{"compound": "tetragonal chromium manganese ruthenium silicide CrMnRuSi", "space_group": "No. 119", "method": "r2SCAN meta-GGA", "Cr–Si nearest-neighbor distance [Å]": 2.63, "Mn–Ru nearest-neighbor distance [Å]": 2.63}
{"compound": "Ca6ON2F3", "space_group": "C2/m", "method": "r2SCAN meta-GGA", "Ca–F nearest-neighbor distance [Å]": 2.33, "Ca–O nearest-neighbor distance [Å]": 2.38, "Ca–N nearest-neighbor distance [Å]": 2.39}
{"compound": "rhombohedral lithium bismuth neptunium sulfide Li3Bi3NpS8", "space_group": "No. 166", "method": "r2SCAN meta-GGA", "Np–S nearest-neighbor distance [Å]": 2.70, "Li–S nearest-neighbor distance [Å]": 2.75, "Bi–S nearest-neighbor distance [Å]": 2.83}
{"compound": "tetragonal lanthanum yttrium magnesium carbide LaY2MgC", "space_group": "No. 123", "method": "r2SCAN meta-GGA", "Y–C nearest-neighbor distance [Å]": 2.49, "La–C nearest-neighbor distance [Å]": 2.69, "La–Mg nearest-neighbor distance [Å]": 3.52}
{"compound": "monoclinic lithium plutonium titanium sulfide Li4Pu3TiS8", "space_group": "No. 12", "method": "r2SCAN meta-GGA", "Ti–S nearest-neighbor distance [Å]": 2.57, "Li–S nearest-neighbor distance [Å]": 2.68, "Pu–S nearest-neighbor distance [Å]": 2.76}
{"compound": "ZrFeRuSn", "space_group": "F-43m", "method": "r2SCAN meta-GGA", "Zr–Fe nearest-neighbor distance [Å]": 2.78}
{"compound": "hexagonal barium calcium antimonide Ba3Ca2Sb3", "space_group": "No. 193", "method": "r2SCAN+rVV10", "Ba–Sb nearest-neighbor distance [Å]": 3.38, "Ca–Sb nearest-neighbor distance [Å]": 3.49}
{"compound": "rhombohedral rubidium uranium sulfide RbUS2", "space_group": "No. 166", "method": "r2SCAN+rVV10", "U–S nearest-neighbor distance [Å]": 2.83, "Rb–S nearest-neighbor distance [Å]": 3.32}
{"compound": "cubic strontium tantalum oxide Sr6TaO8", "space_group": "No. 225", "method": "r2SCAN meta-GGA", "Ta–O nearest-neighbor distance [Å]": 2.01, "Sr–O nearest-neighbor distance [Å]": 2.55}